VCoB4 (R-3m, #166) by r²SCAN, harmonic => lowest optical phonon at Γ (negative if imaginary) by r2SCAN 140 cm⁻¹, highest phonon at Γ without the LO shift by r2SCAN 907 cm⁻¹, lowest phonon among the waves that double the cell (negative if imaginary) by r2SCAN -94 cm⁻¹, most imaginary phonon (negative, or 0 if there is none) by r2SCAN -94 cm⁻¹, top of the phonon spectrum by r2SCAN 954 cm⁻¹
BiPa2S6 (P-3, #147) by r²SCAN+rVV10, harmonic => lowest optical phonon at Γ (negative if imaginary) by r2SCAN 33 cm⁻¹, highest phonon at Γ without the LO shift by r2SCAN 325 cm⁻¹, lowest phonon among the waves that double the cell (negative if imaginary) by r2SCAN 24 cm⁻¹, most imaginary phonon (negative, or 0 if there is none) by r2SCAN 0 cm⁻¹, top of the phonon spectrum by r2SCAN 325 cm⁻¹, mean phonon frequency by r2SCAN 180 cm⁻¹
Ru2O5 (C2/c, #15) by r²SCAN, harmonic => lowest optical phonon at Γ (negative if imaginary) by r2SCAN 125 cm⁻¹, highest phonon at Γ without the LO shift by r2SCAN 760 cm⁻¹, lowest phonon among the waves that double the cell (negative if imaginary) by r2SCAN 65 cm⁻¹, most imaginary phonon (negative, or 0 if there is none) by r2SCAN 0 cm⁻¹, top of the phonon spectrum by r2SCAN 768 cm⁻¹, mean phonon frequency by r2SCAN 401 cm⁻¹
yttrium tetraboride (YB4) (P4/mbm, #127) by r²SCAN, harmonic => lowest optical phonon at Γ (negative if imaginary) by r2SCAN 136 cm⁻¹, highest phonon at Γ without the LO shift by r2SCAN 1232 cm⁻¹, lowest phonon among the waves that double the cell (negative if imaginary) by r2SCAN 105 cm⁻¹, most imaginary phonon (negative, or 0 if there is none) by r2SCAN 0 cm⁻¹, top of the phonon spectrum by r2SCAN 1232 cm⁻¹, mean phonon frequency by r2SCAN 567 cm⁻¹
LiMgH3 (R-3, #148) by r²SCAN, harmonic => lowest optical phonon at Γ (negative if imaginary) by r2SCAN 186 cm⁻¹, highest phonon at Γ without the LO shift by r2SCAN 1283 cm⁻¹, lowest phonon among the waves that double the cell (negative if imaginary) by r2SCAN 121 cm⁻¹, most imaginary phonon (negative, or 0 if there is none) by r2SCAN 0 cm⁻¹, top of the phonon spectrum by r2SCAN 1297 cm⁻¹, mean phonon frequency by r2SCAN 689 cm⁻¹
Ti3OsIr (P4mm, #99) by r²SCAN, harmonic => lowest optical phonon at Γ (negative if imaginary) by r2SCAN 65 cm⁻¹, highest phonon at Γ without the LO shift by r2SCAN 378 cm⁻¹, lowest phonon among the waves that double the cell (negative if imaginary) by r2SCAN 32 cm⁻¹, most imaginary phonon (negative, or 0 if there is none) by r2SCAN 0 cm⁻¹, top of the phonon spectrum by r2SCAN 380 cm⁻¹, mean phonon frequency by r2SCAN 212 cm⁻¹
MnFe5 (P63mc) by r²SCAN, harmonic => lowest optical phonon at Γ (negative if imaginary) by r2SCAN 106 cm⁻¹, highest phonon at Γ without the LO shift by r2SCAN 422 cm⁻¹, lowest phonon among the waves that double the cell (negative if imaginary) by r2SCAN 55 cm⁻¹, most imaginary phonon (negative, or 0 if there is none) by r2SCAN 0 cm⁻¹, top of the phonon spectrum by r2SCAN 422 cm⁻¹, mean phonon frequency by r2SCAN 207 cm⁻¹
Nb2V5MnSiB4 (P4/mcc, #124) by r²SCAN, harmonic => lowest optical phonon at Γ (negative if imaginary) by r2SCAN 95 cm⁻¹, highest phonon at Γ without the LO shift by r2SCAN 675 cm⁻¹, lowest phonon among the waves that double the cell (negative if imaginary) by r2SCAN 54 cm⁻¹, most imaginary phonon (negative, or 0 if there is none) by r2SCAN 0 cm⁻¹, top of the phonon spectrum by r2SCAN 675 cm⁻¹, mean phonon frequency by r2SCAN 371 cm⁻¹